Simulation summary

amorphous Al2O3 surface with OH at an areal density of 7.2 nm⁻², surface Al atom (bonded to 5 O, and to Cl of the adsorbate; 2.0 Å below the adsorbate-free surface's top heavy atom) beside intact adsorbed HfCl4, adsorbate coverage of 0.90 per nm²
functional: PBEsol ΔSCF on r2SCAN+rVV10 geometries
remark: its lab check passed, but had no case like this; one small patch, and a learned potential made the glass; the surface is metastable, as it has a lower form; its calibration, in a metal, may not carry over; a bond of the surface opens
Al 2p3/2 XPS binding energy referred to the vacuum level of the surface before adsorption and calibrated to a single measured peak: 79.46 eV